First-principles data

Crystal & System & Theory & Remark & Result \\
\hline
otherwise Cl-covered Si(001)-2×1 with rebonded SB steps & reaction Cl* + H* → HCl(g) (recombinative desorption) at two neighbouring rebonded atoms at a step's foot (Si-Cl and Si-H), 4.73 nm² cell & transition-state theory on HSE06-D3(BJ)//r2SCAN+rVV10 & r2SCAN+rVV10 missed its lab check on barriers; the products lie above the transition state; the saddle may be that of another motion & decadic logarithm of the kinetic constant for passing over the barrier, k in s⁻¹, at 400 °C -7.4; decadic logarithm of the kinetic constant for passing over the barrier, k in s⁻¹, at 600 °C -2.4; decadic logarithm of the kinetic constant for passing over the barrier, k in s⁻¹, at 800 °C 0.7; decadic logarithm of the kinetic constant for passing over the barrier, k in s⁻¹, at 1000 °C 2.9 \\
gas-phase ion-pair formation e⁻ + Ta(NMe2)3 → Ta(NMe2)2⁺ + NMe2⁻ + e⁻ & - & r2SCAN-D4//ωB97X-D3(BJ) & not checked against measurements; a ground state's spin is unsure & thermochemical onset at 0 K 8.71 eV \\